DFT results

Formula, Case, Method, Remark, Result
OH⁻-mediated Ge–S bond scission in the GeS2 model cluster GeH2(OH)-SGeH3 in water, "3 additional explicit water molecules, 1 M etchant, associative mechanism", LC-ωPBE-D3(BJ)/SMD//B3LYP-D4, this method missed its lab check, "free energy of the pre-reaction complex with respect to the isolated reactants at 25 °C 8.0 kJ mol⁻¹; Gibbs energy of activation for TS1 measured from the separated reactants (Ge-O formation and H transfer, 25 °C) 46.9 kJ mol⁻¹; free energy ΔG of the reaction intermediate referenced to infinitely separated reactants (adduct, 25 °C) 19.9 kJ mol⁻¹; G_rel of the product complex (25 °C, reference: infinitely separated reactants) -3.6 kJ mol⁻¹"
"aqueous oxidation of the Si-Si bond of SiH2-Si on an edge of a ten-atom cage cut from silicon and capped with H, as on a (100) face (a cluster model of silicon) by peracetic acid", "microsolvated by 3 additional waters, 1 mol/L etchant, concerted oxidation", ωB97M-V/C-PCM//B3LYP-D4, this method missed its lab check, "free energy of the pre-reaction complex with respect to the isolated reactants at 25 °C 34.4 kJ mol⁻¹; Gibbs energy of the transition state relative to the separated reactants (2 Si-O bonds form, Si-Si breaks, O-O breaks and H transfer, 25 °C) 138.9 kJ/mol; G_rel of the product complex (25 °C, reference: infinitely separated reactants) -438.4 kJ mol⁻¹"
Si–O bond cleavage in Si(OH)3-OSiF3 (a cluster model of SiO2) by HF in aqueous solution, "3 additional explicit water molecules, 1 M etchant, associative mechanism", ωB97M-V/SMD//B3LYP-D4, this method missed its lab check, "free energy of the pre-reaction complex with respect to the isolated reactants at 25 °C 20.0 kJ mol⁻¹; ΔG(separated reactants → TS1) for Si-F formation with 2 H transfers at 25 °C 40.9 kJ mol⁻¹; free energy ΔG of the reaction intermediate referenced to infinitely separated reactants (adduct, 25 °C) 20.7 kJ mol⁻¹; Gibbs free energy of TS2 (Si–O bond cleavage with H transfer) relative to the separated reactants at 25 °C 40.3 kJ mol⁻¹; G_rel of the product complex (25 °C, reference: infinitely separated reactants) 3.5 kJ mol⁻¹"
"the aqueous cleavage of the Si-C bond of Si(OH)3-CH=CH2 (a cluster model of a low-k film, as made or after a plasma) by OH⁻", "3 further explicit waters, etchant at 1 mol/L, associative path", r2SCAN-D4/SMD//B3LYP-D4, this method missed its lab check, "free energy of the pre-reaction complex with respect to the isolated reactants at 25 °C -14.5 kJ mol⁻¹; Gibbs free energy of the first transition state (Si-O bond formation) relative to the separated reactants at 25 °C 44.3 kJ mol⁻¹; free energy ΔG of the reaction intermediate referenced to infinitely separated reactants (adduct, 25 °C) 27.5 kJ mol⁻¹; free energy of the second transition state (Si–C bond breaking and hydrogen transfer) relative to the isolated reactants at 25 °C 99.5 kJ mol⁻¹; G_rel of the product complex (25 °C, reference: infinitely separated reactants) -103.4 kJ mol⁻¹"